Q: What does r2SCAN meta-GGA give for TmFe₄Ge₂ (P4₂/mnm, tetragonal)?
A: The cell volume per atom is 15 Å³/atom.

Q: What does r2SCAN meta-GGA give for RbFeBrCl2 (Ibam)?
A: The cell volume per atom is 26 Å³/atom.

Task: estimate the HSE06 hybrid DFT result for zinc-blende ZnS (F-43m).
Answer: calculated electronic band gap 3.4 eV
In the lab, it shows a band gap of 3.6 eV (β, 0 K).

Q: What does r2SCAN meta-GGA give for EuPdGaSn (Cmc2₁, orthorhombic)?
A: The maximum local moment m_max is 6.80 μ_B, the magnetization is 0.92 T, the magnitude of the spin polarisation of the Fermi-level density of states is 40 % and the energy of the lowest non-ferromagnetic order relative to the ferromagnetic state is 3 meV per magnetic atom.

Task: estimate the r2SCAN meta-GGA result for Fe₂CoB (I4̄, tetragonal).
Answer: volumetric mass density 7.83 g/cm^3, formation energy with respect to competing phases 103 meV/atom, E_coh 5.20 eV/atom and DOS at EF 0.53 per eV per atom

Task: estimate the r2SCAN meta-GGA result for Rb₂ThF₆ (P6̄2m, hexagonal).
Answer: incompressibility 47 GPa

Q: What does r2SCAN meta-GGA give for CaVHO₂ (I4/mcm, tetragonal)?
A: The min. optical phonon freq. (Γ point) is -80 cm-1 and the maximum zone-center phonon frequency without the nonanalytic correction is 2016 cm-1.

Task: estimate the r²SCAN+U (U by linear response) result for Cs₂BeMn₂Se₄ (P4₂/nnm, tetragonal) (element: Mn).
Answer: DFT+U electronic band gap (r2SCAN functional, own Hubbard U, V omitted) 3.16 eV